The (110) surface of Ag2Sn3Se4 (C2/m) (ending in half a plane of Sn over Se) was studied in r2SCAN+rVV10, where its E_surf equals 0.45 J/m². A missing silicon atom in tetragonal Ag6SiO4(SeO4) (I4_1/amd) (in equilibrium with the phases into which the crystal would decompose) was studied in r2SCAN with HSE06 band edges, where its formation energy ΔE_f with the Fermi level at the center of the bandgap equals 3.78 eV. Within r²SCAN, the (101) surface plane of tetragonal DyMn12 (I-4m2) (outermost layer a half layer of Mn, subsurface DyMn2) is found to have a work function φ of 3.81 eV. Cu vacancy in BiCuPtS3 (P212121) was studied in r2SCAN with HSE06 band edges, where its E(-/0) - E_VBM equals 0.01 eV and its E_CBM - E(-/0) equals 1.26 eV. Within r²SCAN, the complex formed by lithium substituting for gallium and calcium substituting for gallium in β-Ga2O3 is found to have a relative energy of the most stable configuration found at 4.47 Å separation (q = -3, closest pair set to zero) of -0.09 eV. Nitrogen substituting for oxygen in monoclinic CaMgGe2O6 (C2/c) (site 8f at 0.14 0.03 0.01) was studied in r2SCAN with HSE06 band edges, where its E(+/3+) - E_VBM equals 0.68 eV, its E_CBM - E(+/3+) equals 4.50 eV, its E(0/+) - E_VBM equals 1.61 eV, its E_CBM - E(0/+) equals 3.56 eV, its E(-/0) - E_VBM equals 2.11 eV and its E_CBM - E(-/0) equals 3.07 eV. Ruthenium-vacancy-assisted migration of ruthenium-site zinc in Ru was studied in r²SCAN, where its E_m (3D) equals 2.14 eV, its highest transition-state energy among solute hops equals 0.92 eV, its Arrhenius activation energy for diffusion equals 4.72 eV, its monovacancy formation energy equals 2.89 eV and its solute–vacancy binding energy E_b (E_b > 0 for attraction) equals 0.31 eV. Within r²SCAN, the (21-30) surface of Al4SiC4 (P63mc) (ending in Al3C2 over Al2Si2C4, from the bulk band edges) is found to have a valence band maximum below the vacuum level of 4.66 eV. A dilute S impurity in cubic Ta2Ni21B6 (Fm-3m) was studied in r²SCAN (remark: it replaces Ta), where its dissolution energy at saturation equals 0.78 eV and its change in volume on solute incorporation equals -2.2 Å³ per solute atom. The complex formed by strontium substituting for hafnium and barium substituting for hafnium in m-HfO2 was studied in r²SCAN, where its metastable E(2-/-) - E_VBM equals 0.67 eV, its metastable E(3-/2-) - E_VBM equals 1.33 eV and its metastable E(4-/3-) - E_VBM equals 1.37 eV. Within r2SCAN+rVV10, the (001) surface plane of tetragonal Ca11Bi10 (I4/mmm) (outermost layer a half layer of Bi, subsurface 4 Ca) is found to have a half the trace of the surface stress tensor (tensile positive) of 0.1 N/m. Within r²SCAN, the (110) surface plane of cubic Y6In2O (Fm-3m) (outermost layer 4 Y, subsurface Y2In2O and, on the other side, outermost layer Y2In2O, subsurface 4 Y) is found to have an average surface energy of the two slab faces of 1.16 J/m² and a mean direction-averaged surface stress (tensile positive) of 1.3 N/m. Within r²SCAN, the (111) surface plane of cubic Nb6RhPd (Pm-3) (outermost layer a half layer of Pd, subsurface 3 Nb) is found to have an outward relaxation of surface Pd atoms relative to the slab center of -0.32 Å. Within r²SCAN, the (001) surface plane of monoclinic CuNbO3 (P2_1/c) (outermost layer a half layer of Cu2O2, subsurface 2 O, Nb, Nb, 2 O and Cu2O2) is found to have an outward relaxation of surface Cu atoms relative to the slab center of -0.23 Å and an outward relaxation of surface O atoms relative to the slab center of 0.09 Å. The (001) surface plane of monoclinic Al2Ti7O15 (C2/m) (outermost layer a half layer of O, subsurface 2 O) was studied in r²SCAN, where its outward relaxation of surface O atoms relative to the slab center equals -0.25 Å. Mg vacancy in MgBeSn2As4 (I-4) (in the growth that favours it most) was studied in r2SCAN+rVV10 with HSE06 band edges, where its formation energy ΔE_f with the Fermi level at the center of the bandgap equals 1.75 eV. The (11-1) surface plane of α-NiMoO4 (outermost layer 2 O, subsurface O) was studied in r2SCAN+U, where its E_surf equals 0.88 J/m². Within HSE, the (001) surface of LiSrBi (Pnma) (ending in Li over Bi, from the bulk band edges) is found to have a conduction band minimum below the vacuum level of 1.80 eV. Within r²SCAN, interstitial tantalum (Ta_i) diffusion in GaN (+3 charge state) (remark: In r2SCAN a form with the displaced host atom further from the guest, or the host further rearranged, lies up to 0.2 eV below the lowest compact form) is found to have a barrier to migration along the (0 0 1) plane of 1.42 eV and an upper bound on the 3D migration barrier of 1.81 eV. The (10-10) surface of Gd3MnAlS7 (P63) (ending in half a plane of Mn over 2 S, from the bulk band edges) was studied in HSE, where its valence band maximum below the vacuum level equals 5.57 eV. Within r²SCAN, the (001) surface plane of tetragonal IrAl4Ge (I4_1/amd) (outermost layer 4 Al, subsurface IrGe) is found to have a work function φ of 4.43 eV. Within HSE, GeS (Pnma) is found to have a theoretical monolayer energy gap of 2.42 eV. Within r²SCAN, the (10-11) surface of CaAuAl4Ge2 (R-3m) (ending in Al over Ge) is found to have a work function φ of 4.78 eV. Within r2SCAN with HSE06 band edges, interstitial V in columbite-type MgV2O6 (Pbcn) (remark: further charges may be stable) is found to have a ZPL (h⁺ capture at q = +4) of 2.05 eV, a Franck–Condon shift for hole capture at charge +4 of 0.78 eV, an average phonon energy for hole capture in charge state +4 of 73 meV, a lower-bound estimate of the Huang–Rhys parameter S for hole trapping in charge state +4 of 10.7, a classical activation barrier to radiationless hole capture at a centre of charge +4 of 0.52 eV and a PL band maximum ħω_max for radiative capture of a VBM hole in charge state +4 of 1.27 eV. Within r2SCAN with HSE06 band edges, a missing silicon atom in wurtz-stannite Ag2ZnSiS4 (in the growth that favours it most) is found to have an E_f(q = +2, E_F = E_VBM) of 1.06 eV, an E_f(q = +1, E_F = E_VBM) of 1.53 eV, an E_f(q = -1, E_F = E_VBM) of 3.74 eV, an E_f(q = -2, E_F = E_VBM) of 5.18 eV, an E_f(q = -3, E_F = E_VBM) of 7.58 eV and an E_f(q = -4, E_F = E_VBM) of 9.97 eV. Phosphorus substituting for nitrogen in monoclinic Hf3N4 (C2/m) (site 4i at 0.38 0 0.11) was studied in r2SCAN with HSE06 band edges (remark: further charges may be stable), where its emission bandwidth at room temperature for electron capture by a center of charge +1 equals 0.41 eV. Within r2SCAN+rVV10, rhombohedral LaAsO3 (R-3m) is found to have an energy per unit area required to peel a layer from the bulk of 18.1 meV/Å^2, an E_exf of 63 meV per atom, a monolayer E_vac − E_VBM of 6.12 eV and a monolayer electron affinity of 1.75 eV. Within HSE, the (111) surface plane of cubic AlCr5Se8 (F-43m) (outermost layer Cr, subsurface 4 Se, from the bulk band edges) is found to have a valence band maximum below the vacuum level of 6.68 eV. Within r²SCAN, the (111) surface plane of cubic ZrNi4Zn (F-43m) (outermost layer a half layer of Zn, subsurface Ni and, on the other side, outermost layer a half layer of Zn, subsurface 3 Ni) is found to have an average surface energy of the two slab faces of 2.22 J/m² and a mean direction-averaged surface stress (tensile positive) of 1.7 N/m. Within r2SCAN on a learned potential's paths, lanthanum vacancy (v_La) diffusion in tetragonal LaRhC2 (P4_1) (path: the easiest that leads in all three directions) is found to have an energy barrier for 3D migration of 2.39 eV. Within r²SCAN, the (110) surface plane of tetragonal Gd2Cu2Cd (P4/mbm) (outermost layer 2 Cd, subsurface Gd) is found to have a work function φ of 3.78 eV. Within r²SCAN, a dilute Y impurity in orthorhombic WFe2P12 (Pbcn) (remark: it replaces W) is found to have a dissolution energy at saturation of 2.62 eV and a change in volume on solute incorporation of 24.6 Å³ per solute atom.